PBEsol gives monoclinic O4 Si1 Ti1 in P2₁/c an electron effective mass m* of 1.50 m₀.

PBE predicts that monoclinic Ag1 B4 C4 Li3 in P2/m has an electron effective mass m* of 0.27 m₀.